Computed values

- hexagonal Hf₄SbC₂As (P-6m2): r²SCAN-L cell volume per atom 16.6 A^3/atom